C [Fd-3m], Sc on C's site, charge -1
functional: PBEsol (partly with r²SCAN force constants) + T-matrix
remark: not checked against measurements; from a small supercell, whose images affect the defect strongly
f_res,min from the phonon scattering phase shifts, sharp or broad resonance: 4.4 THz

3C-CSi, Re_{C} center, defect charge +1, spin moment 2 μB, off-site Re configuration
functional: PBEsol (partly with r²SCAN force constants) + T-matrix
remark: not checked against measurements; the defect's scattering is probably a little low; a charged defect's resonance can depend on the cell's size; leaves out scattering by the defect's spin or reorientation; from a small supercell, whose images affect the defect strongly
f_res,min from the phonon scattering phase shifts, sharp or broad resonance: 3.4 THz

MgO [Fm-3m], Au on Mg's site, charge +1, 2 unpaired electrons
functional: r²SCAN + T-matrix
remark: not checked against measurements; the defect's scattering is probably a little low; a charged defect's resonance can depend on the cell's size; leaves out scattering by the defect's spin or reorientation
f_res,min from the phonon scattering phase shifts, sharp or broad resonance: 3.8 THz

B4 OZn, Feᵢ center, charge state +2, 4 unpaired electrons
functional: r²SCAN + T-matrix
remark: not checked against measurements; the defect's scattering is probably a little low; a charged defect's resonance can depend on the cell's size; leaves out scattering by the defect's spin or reorientation
f_res,min from the phonon scattering phase shifts, sharp or broad resonance: 1.8 THz

diamond cubic Si, Au_{Si} center, in the q = +1 charge state
functional: PBEsol (partly with r²SCAN force constants) + T-matrix
remark: not checked against measurements; rough, as its electronic state depends on the k-points; the force constants are rough; sensitive to a small gap between the defect's levels
f_res,min from the phonon scattering phase shifts, sharp or broad resonance: 1.1 THz

wurtzite GaN, Cu_{Ga} center, uncharged, 2 unpaired e⁻
functional: PBEsol (partly with r²SCAN force constants) + T-matrix
remark: not checked against measurements; leaves out scattering by the defect's spin or reorientation; rough, as its electronic state depends on the k-points; sensitive to a small gap between the defect's levels
f_res,min from the phonon scattering phase shifts, sharp or broad resonance: 2.4 THz

ZnInGaO4 [R3m], Ce on Ga's site, ordered model, charge +1
functional: PBEsol (partly with r²SCAN force constants) + T-matrix
remark: not checked against measurements; the defect's scattering is probably a little low; a charged defect's resonance can depend on the cell's size; the real, disordered material conducts heat much less well
f_res,min from the phonon scattering phase shifts, sharp or broad resonance: 2.3 THz